Calculations on oxygen vacancy with incorporated hydrogen near the interface of amorphous SiO2 on amorphous InGaZnO4, model 2 (in the amorphous InGaZnO4, 0.5 Å away from interface 1) with hybrid DFT (HSE06) (remark: one site in one model; includes a wider rearrangement of the stack; a lower structure may be missing; not checked against measurements) yield a binding energy (positive if bound) relative to interstitial H 5.0 Å into the amorphous SiO2 (Fermi level at the CBM of amorphous InGaZnO4) of 1.04 eV.